r2SCAN gives a neutral Mo-on-W antisite in NbWMo2 [P4/mmm] (32-atom cell) an average outward breathing displacement of the defect's nearest neighbours of -0.002 Å and a max. displacement of host atoms of 0.003 Å. rVV10 predicts that the neutral Te vacancy (V(Te)) (site 5 of 5) in Bi3SbSTe5 [Cm] (supercell of 30 atoms) has an average outward breathing displacement of the defect's nearest neighbours of -0.141 Å and a max. displacement of host atoms of 0.365 Å. r2SCAN gives the neutral O vacancy (V(O)) in Ag3O [P-31m] (supercell of 24 atoms) an average outward breathing displacement of the defect's nearest neighbours of -0.155 Å and a max. displacement of host atoms of 0.155 Å. r2SCAN gives the neutral Si vacancy (V(Si)) (next to 4 Hf, 1 Nb and 4 Si) in HfTiNbSi6 [Cm] (supercell of 36 atoms) an average outward breathing displacement of the defect's nearest neighbours of 0.026 Å and a max. displacement of host atoms of 0.126 Å. PBEsol predicts that a neutral Pt-on-In antisite (Pt(In)) (4-fold site) in ScPtIn2 [C2/m] (supercell of 32 atoms) has an average outward breathing displacement of the defect's nearest neighbours of -0.174 Å and a max. displacement of host atoms of 0.332 Å. r2SCAN predicts that the neutral Pd vacancy (V(Pd)) in PtPdSi [P4/nmm] (supercell of 24 atoms) (remark: doubtful: the result may have an error that comes from the set-up or the analysis) has an average outward breathing displacement of the defect's nearest neighbours of -0.138 Å. r2SCAN gives the neutral Al vacancy (V(Al)) in La5GaAl2 [I4/mcm] (supercell of 32 atoms) an average outward breathing displacement of the defect's nearest neighbours of -0.045 Å and a max. displacement of host atoms of 0.236 Å. r2SCAN predicts that the neutral Ca vacancy (V(Ca)) in CaCoGa6 [P4/mmm] (supercell of 32 atoms) has an average outward breathing displacement of the defect's nearest neighbours of -0.037 Å and a max. displacement of host atoms of 0.170 Å. r2SCAN predicts that the neutral C vacancy (V(C)) (site 1 of 2) in Ti5C4O [R-3m] (supercell of 40 atoms) has an average outward breathing displacement of the defect's nearest neighbours of 0.073 Å and a max. displacement of host atoms of 0.091 Å. r²SCAN+rVV10 predicts that a neutral Te-on-W antisite (Te(W)) (site 1 of 2) in W2TiMoTe8 [Pmm2] (supercell of 24 atoms) has an average outward breathing displacement of the defect's nearest neighbours of 0.306 Å and a max. displacement of host atoms of 0.695 Å. r2SCAN predicts that a neutral Y-on-Pd antisite (site 4 of 5) in Y3TaPd12 [P4/mmm] (32-atom cell) (remark: doubtful: the cell, or its vacuum, may be too small for this result) has an average outward breathing displacement of the defect's nearest neighbours of 0.092 Å. HSE06 predicts that a neutral S vacancy (site 4 of 4) in CdS [R3m] (32-atom cell) has an average outward breathing displacement of the defect's nearest neighbours of -0.221 Å and a max. displacement of host atoms of 0.652 Å.